PBE predicts that La3YO6 [R-3] has a lattice parameter along the a axis of 10.16 Å, a c of 11.84 Å, a theoretical density of 5.659 g/cm³, a mean distance to the closest neighbouring atom of 2.320 Å and an average bond length from Y to its 6 closest atoms of 2.295 Å.